initially bare amorphous HfO2, then modified (O replaced by 2 Br: 0.8 per nm²), recoil ejection of HfBr from the surface, kick along the outward normal to the group HfBr as a whole with ligands that it shared with its neighbours, which has 5 Hf-O and 1 Br-Hf bonds to the surface and whose Hf lies 1.65 Å below the highest atom, 1.19 nm² cell at 0 K, one trajectory after a recoil of 20.77 eV, the departing fragment being the kicked atoms with any ligands that hung on them, less any that have broken away; r²SCAN molecular dynamics (remark: a learned potential made the glass); restoring (binding) force on the ejecting fragment at 14.45 fs 5.33 eV/Å; restoring (binding) force on the ejecting fragment at 28.78 fs 4.86 eV/Å; restoring (binding) force on the ejecting fragment at 43.64 fs 4.31 eV/Å; restoring (binding) force on the ejecting fragment at 58.91 fs 2.90 eV/Å; restoring (binding) force on the ejecting fragment at 76.95 fs 5.89 eV/Å; restoring (binding) force on the ejecting fragment at 95.16 fs 5.64 eV/Å